Within PBE0-D3(BJ) on r2SCAN+rVV10 geometries, the reaction Si-F + HF → Si-F + HF of one molecule with one Si-F bond in F-doped silicon oxide (SiOF) with 7 at.% F (amorphous Si36F8O68 model) (at one 1.58 Å bond picked for a low transition state, with the attacked Si bonded to F at 1.58, O at 1.60, O at 1.61 and O at 1.61 Å, and the leaving F to Si at 1.58 Å, the 1st of 2 such) (remark: the glass is a bond-switching model) is found to have a computed gap of the cell at Γ (before the molecule comes) of 8.47 eV, a computed gap of the cell at Γ (with the molecule beside it, before it reacts) of 8.47 eV, a computed gap of the cell at Γ (at the transition state) of 8.44 eV and a computed gap of the cell at Γ (in the product) of 8.47 eV.